DFT results

Task: estimate the vdW-DF-C09 result for the (110) face of MnAlSi [I4mm] (film 4.2 angstroms in thickness) (remark: doubtful: it includes the strain energy of another functional's geometry).
Answer: surface energy per unit area 2.14 J/m²

Q: What does r2SCAN+SOC give for the (10-10) surface of Pt3B2 [R-3c] (6.8 Å film)?
A: The surface energy per unit area is 1.84 J/m².

Q: What does SevenNet-l3i5 (machine-learned potential) give for the (100) surface of Ti2RuB2 [P4/mbm] (11.6 Å film)?
A: The surface energy per unit area is 2.71 J/m².

Task: estimate the PBEsol+D3(BJ)+U+SOC result for the (001) face of ErAgTe₂ [P-42₁m] (film 9.4 angstroms in thickness) (remark: doubtful: it includes the strain energy of another functional's geometry).
Answer: surface energy per unit area 0.68 J/m²

Q: What does DFT (r2SCAN) give for the (110) surface of Mg2CuAl [P4mm] (8.5 Å film)?
A: The surface energy per unit area is 0.90 J/m².

Task: estimate the r2SCAN+rVV10 result for the (110) surface of SrMgLaIn [F-43m] (14.0 Å film).
Answer: surface energy per unit area 0.77 J/m²

Task: estimate the DFT (r2SCAN) result for the (11-20) face of SrLaCu₂As₂ [P-3m1] (film 8.3 angstroms in thickness).
Answer: surface energy per unit area 1.11 J/m²

Task: estimate the DFT (r2SCAN) result for the (110) face of Mg₅In₄Al [P4/mmm] (film 8.9 angstroms in thickness).
Answer: surface energy per unit area 0.67 J/m²

Task: estimate the vdW-DF3-opt2 result for the (11-20) face of Sc₄InSnC₂ [P-6m2] (film 6.6 angstroms in thickness) (remark: doubtful: it includes the strain energy of another functional's geometry).
Answer: surface energy per unit area 1.57 J/m²

Q: What does HSE12 give for the (110) face of KAuC₂ [P4/mmm] (film 9.0 angstroms in thickness) (remark: doubtful: it includes the strain energy of another functional's geometry)?
A: The surface energy per unit area is 0.14 J/m².

Task: estimate the r2SCAN+rVV10 result for the (11-20) surface of SrPd2Al [R-3m] (8.7 Å film).
Answer: surface energy per unit area 1.24 J/m²

Q: What does r2SCAN+SOC give for the (110) face of CaHf₄Zn₅ [P4/mmm] (film 9.4 angstroms in thickness) (remark: doubtful: it includes the strain energy of another functional's geometry)?
A: The surface energy per unit area is 1.53 J/m².

Task: estimate the r2SCAN+SOC result for the (001) surface of Ta5NbMo6 [Immm] (13.5 Å film) (remark: doubtful: it includes the strain energy of another functional's geometry).
Answer: surface energy per unit area 2.93 J/m²

Q: What does PET-OMat-S (machine-learned potential) give for the (100) face of InAl₄P₅ [I-4] (film 4.4 angstroms in thickness)?
A: The surface energy per unit area is 1.05 J/m².

Task: estimate the HISS result for the (110) face of Sc₃GaO [Cmcm] (film 9.5 angstroms in thickness) (remark: doubtful: it includes the strain energy of another functional's geometry).
Answer: surface energy per unit area 1.39 J/m²

Task: estimate the DFT (r2SCAN) result for the (101) face of Ti₃RuZn₂ [P4/mmm] (film 8.8 angstroms in thickness).
Answer: surface energy per unit area 2.31 J/m²

Task: estimate the DFT (r2SCAN) result for the (010) face of Ba₂GeO₂S₂ [P2₁/m] (film 15.3 angstroms in thickness).
Answer: surface energy per unit area 0.50 J/m²

Q: What does DFT (PBEsol) give for the (001) face of Mn₂CuAs₂O₈ [P-1] (film 6.2 angstroms in thickness)?
A: The surface energy per unit area is 0.37 J/m².

Q: What does HSE12s give for the (100) face of Mg₅Se₄Te [I-4m2] (film 8.6 angstroms in thickness) (remark: doubtful: it includes the strain energy of another functional's geometry)?
A: The surface energy per unit area is 0.45 J/m².

Q: What does r2SCAN+D3(BJ)+SOC give for the (110) surface of NbRu3Ge2 [P4/mmm] (4.2 Å film)?
A: The surface energy per unit area is 2.08 J/m².

Task: estimate the SOGGA result for the (100) face of Rh₃Pt₇ [C2/m] (film 13.7 angstroms in thickness) (remark: doubtful: it includes the strain energy of another functional's geometry).
Answer: surface energy per unit area 2.63 J/m²

Q: What does DFT (r2SCAN) give for the (10-10) face of Hf₂AlB₆ [P6/mmm] (film 18.5 angstroms in thickness)?
A: The surface energy per unit area is 3.39 J/m².

Q: What does r2SCAN+SOC give for the (10-10) surface of β-SrCN2 [R-3m] (3.4 Å film) (remark: doubtful: it includes the strain energy of another functional's geometry)?
A: The surface energy per unit area is 0.77 J/m².

Q: What does HSE12s give for the (010) face of Pd₅Au [C2/m] (film 4.1 angstroms in thickness) (remark: doubtful: it includes the strain energy of another functional's geometry)?
A: The surface energy per unit area is 1.39 J/m².

Task: estimate the hybrid DFT (HSE06) result for the (100) surface of CaZn2GaAl [I-4m2] (4.1 Å film) (remark: doubtful: it includes the strain energy of another functional's geometry).
Answer: surface energy per unit area 0.99 J/m²

Q: What does HISS give for the (110) surface of Ca2Zn3Ge [Pmc21] (11.4 Å film) (remark: doubtful: it includes the strain energy of another functional's geometry)?
A: The surface energy per unit area is 1.14 J/m².

Q: What does hybrid DFT (HSE06) give for the (11-20) surface of Au2CuSn3 [P6322] (3.7 Å film) (remark: doubtful: it includes the strain energy of another functional's geometry)?
A: The surface energy per unit area is 0.54 J/m².

Task: estimate the DFT (PBEsol) result for the (100) face of SrScAs [P4/nmm] (film 19.1 angstroms in thickness).
Answer: surface energy per unit area 0.87 J/m²

Task: estimate the r2SCAN+D3(BJ) result for the (010) surface of AgCdGaTe3 [Cm] (8.9 Å film).
Answer: surface energy per unit area 0.35 J/m²

Q: What does SevenNet-l3i5 (machine-learned potential) give for the (001) face of LaIrIn₂ [Cmcm] (film 12.2 angstroms in thickness)?
A: The surface energy per unit area is 0.73 J/m².

Task: estimate the MACE-MPA-0 (machine-learned potential) result for the (010) face of Cs₂Tl₃Cl₅ [C2/m] (film 9.1 angstroms in thickness).
Answer: surface energy per unit area 0.13 J/m²

Task: estimate the DFT (PBEsol) result for the (110) surface of Ta3Mo2Rh [P4/mmm] (9.1 Å film).
Answer: surface energy per unit area 2.77 J/m²